{"compound": "TaRh2Zn", "space_group": "I4/mmm", "method": "DFT (r2SCAN)", "real part ε1 of the complex permittivity for 633 nm light": 8.2, "optical dielectric constant (imaginary part, 633 nm)": 17}
{"compound": "infinite-layer NiLaO2", "method": "r²SCAN+U", "solar energy absorption of an opaque layer [%]": 78, "daylight transmission at 10 nm thickness [%]": 77, "hyperbolic window width [eV]": 0.00, "mean imaginary part of the interband dielectric function from 800 to 2500 nm": 4.5}
{"compound": "triclinic TaCsSiS5", "space_group": "P-1, triclinic", "method": "r²SCAN+rVV10", "effective hole mass along a direction tilted 13° from the c axis [m0]": 0.67, "effective mass of holes at 13° to the a-axis [m0]": 3.1, "hole effective mass at 2° from the normal to the ac plane [m0]": 7.2}
{"compound": "rhombohedral Cu3IrMg2", "space_group": "R-3m, rhombohedral", "method": "DFT (r2SCAN)", "free-carrier plasma frequency [eV]": 4.68, "Fermi velocity vF (rms) [×10⁵ m/s]": 5.36, "ρλ [×10⁻¹⁶ Ω m²]": 12.4, "minimum plasma frequency [eV]": 4.31, "ωp,max [eV]": 4.86, "resistivity × MFP along the best axis [×10⁻¹⁶ Ω m²]": 11.6}
{"compound": "LaNi2Zn", "space_group": "R-3m", "method": "DFT (r2SCAN)", "Bader volume averaged over La sites [Å^3]": 23.1, "Bader volume averaged over Ni sites [Å^3]": 16.4, "Bader volume averaged over Zn sites [Å^3]": 16.0}
{"compound": "Na4NiRuO6", "space_group": "C2", "system": "99Ru Mössbauer spectrum", "method": "DFT (r2SCAN)", "isomer shift at Ru nuclei with respect to a metallic Ru absorber [mm/s]": 0.06, "eQV_zz(Ru) [mm/s]": 0.24, "principal component of the electric field gradient at the ruthenium site [×10²¹ V/m²]": 3.06, "asymmetry parameter of the electric field gradient at Ru": 0.66}
{"compound": "monoclinic PuBO3", "space_group": "P21/m, monoclinic", "method": "r²SCAN+U", "principal component of the electric field gradient at the boron site [×10²¹ V/m²]": 2.68, "asymmetry parameter of the electric field gradient at B": 0.02, "B quadrupolar coupling magnitude [MHz]": 2.63, "maximum boron nuclear quadrupole resonance (NQR) frequency [MHz]": 1.31}
{"compound": "BiMoO4", "space_group": "Pnc2", "method": "r²SCAN+U", "calculated smallest valence-to-conduction band separation at the same k-point [eV]": 1.08, "calculated E_gap with SO coupling [eV]": 0.81}
{"compound": "FeTiV4O12", "space_group": "C2", "method": "r²SCAN+U", "minimum V–O interatomic distance [Å]": 1.68, "minimum Ti–O interatomic distance [Å]": 1.90, "minimum Fe–O interatomic distance [Å]": 2.09}
{"compound": "TlInGeF6", "space_group": "P3m1", "method": "r²SCAN shifted to the HSE06 gap", "zero-frequency electronic refractive index": 1.75, "high-frequency dielectric constant ε∞": 3.08, "real refractive index (589 nm)": 1.80, "double refraction at long wavelengths": 0.023, "Δn(589 nm)": 0.025, "Abbe number (νd)": 26}
{"compound": "monoclinic SnCo2La2GeC", "space_group": "Cm, monoclinic", "method": "DFT (r2SCAN)", "interband imaginary permittivity ε″ at 0.5 eV": 35, "interband imaginary permittivity ε″ at 0.75 eV": 26, "interband imaginary permittivity ε″ at 1 eV": 24, "interband imaginary permittivity ε″ at 1.25 eV": 24, "interband imaginary permittivity ε″ at 1.5 eV": 21, "interband imaginary permittivity ε″ at 2 eV": 16}
{"compound": "RuGa6", "space_group": "Cmcm", "method": "DFT (r2SCAN)", "real part ε1 of the complex permittivity for 633 nm light": 4.9, "optical dielectric constant (imaginary part, 633 nm)": 43}
{"compound": "orthorhombic NbBi3O7", "space_group": "C2221, orthorhombic", "method": "GW (G₀W₀@r²SCAN)", "calculated smallest valence-to-conduction band separation at the same k-point [eV]": 3.28, "quasiparticle weight at the valence band maximum": 0.76, "spectral weight of the quasiparticle peak at the CBM": 0.78, "calculated E_gap with SO coupling [eV]": 3.06, "calculated lowest direct bandgap including spin-orbit interaction [eV]": 3.14}
{"compound": "tetragonal Ru2CoW", "space_group": "P4/mmm, tetragonal", "method": "DFT (r2SCAN)", "electronic density of states at the Fermi level N(EF) [per eV per atom]": 0.76}
{"compound": "RhGa3", "space_group": "Cmcm", "method": "DFT (r2SCAN)", "bulk resistivity times mean free path along the axis where the product is largest [×10⁻¹⁶ Ω m²]": 21.7}
{"compound": "rhombohedral V9Ti4", "space_group": "R-3m, rhombohedral", "method": "DFT (r2SCAN)", "calculated energy band gap [eV]": 0.0}
{"compound": "Rb3PaNp2Te6", "space_group": "C2/m", "method": "r²SCAN+rVV10", "bulk resistivity times mean free path along the axis where the product is largest [×10⁻¹⁶ Ω m²]": 267, "spin polarization P of the electric current [%]": 100}
{"compound": "AmOBr", "space_group": "P4/nmm", "method": "DFT (r2SCAN)", "absorption cross section per unit volume of a small sphere in water from 400 to 700 nm [μm²/μm³]": 1.2, "absorption cross section per unit volume of a small sphere in water from 700 to 1350 nm [μm²/μm³]": 3.2}
{"compound": "AcBiPa2O8", "space_group": "Pmmm", "method": "DFT (r2SCAN)", "energy spacing of the two uppermost valence bands [eV]": 0.73}
{"compound": "monoclinic CrZnBaF7", "space_group": "P21/c, monoclinic", "method": "r²SCAN+U", "bulk modulus B [GPa]": 67}
{"compound": "trigonal Cd2Cu2Sr3Sb4", "space_group": "P-3m1, trigonal", "method": "r²SCAN+rVV10", "DOS effective mass md* of the conduction band [m0]": 1.9, "conduction band effective density of states Nc at room temperature [cm^-3]": 6.7e+19, "splitting between the lowest and second-lowest conduction bands [eV]": 0.08, "mh* [m0]": 0.21, "density of states effective mass of holes [m0]": 0.41, "NV (300 K) [cm^-3]": 6.6e+18}
{"compound": "orthorhombic SnAg2Pd3", "space_group": "Cmmm, orthorhombic", "method": "DFT (r2SCAN)", "absorption cross section per unit volume of a small sphere in water from 400 to 700 nm [μm²/μm³]": 22, "absorption cross section per unit volume of a small sphere in water from 700 to 1350 nm [μm²/μm³]": 4.8}
{"compound": "cubic PdFe15", "space_group": "Pm-3m, cubic", "method": "DFT (r2SCAN)", "Fe 3d PDOS at EF (states/eV/Fe atom)": 0.61, "Pd 4d PDOS at EF (states/eV/Pd atom)": 0.15}
{"compound": "hexagonal AuBaGe", "space_group": "P63/mmc, hexagonal", "method": "DFT (r2SCAN)", "electronic density of states at the Fermi level N(EF) [per eV per atom]": 0.77}